First-principles data

Calculations on ZrTiNi2Si2 [R3m] with r2SCAN meta-GGA yield a hole effective mass (harmonic mean over directions) of 0.878 m_e, a GH of 95.35 GPa, a modulus of elasticity (Hill average) of 239.1 GPa, a second-order elastic constant C11 of 292.6 GPa and a second-order elastic constant C12 of 95.16 GPa.

With DFT (PBEsol), we obtain for tetragonal CaAl₂S₄ [I4/m] (remark: doubtful) a hole effective mass (harmonic mean over directions) of 1.256 m_e.